Computed values

the gas-phase reaction InMe2(dmp) → InMe(dmp) + Me (dmp: 3-dimethylaminopropyl) was studied in a collision-limit estimate on PBE0-D3(BJ) (remark: not checked against measurements), where its log10 of an upper bound on the high-pressure rate constant in s⁻¹ (200 °C) equals -11.2, its log10 of an upper bound on the high-pressure rate constant in s⁻¹ (300 °C) equals -6.0 and its log10 of an upper bound on the high-pressure rate constant in s⁻¹ (400 °C) equals -2.4. the gas-phase reaction CuF → Cu + F was studied in a collision-limit estimate on ωB97M-V//PBE0-D3(BJ) (remark: not checked against measurements), where its log10 of an upper bound on the high-pressure rate constant in s⁻¹ (200 °C) equals -30.5, its log10 of an upper bound on the high-pressure rate constant in s⁻¹ (300 °C) equals -22.6 and its log10 of an upper bound on the high-pressure rate constant in s⁻¹ (400 °C) equals -17.0.